{"compound": "monoclinic Be2BrF3", "space_group": "P2_1", "method": "the study of doping limits (r2SCAN, against HSE06's band edges)", "p-type doping limit above the valence-band top [eV]": 1.40, "n-type doping limit below the conduction-band bottom [eV]": 1.31}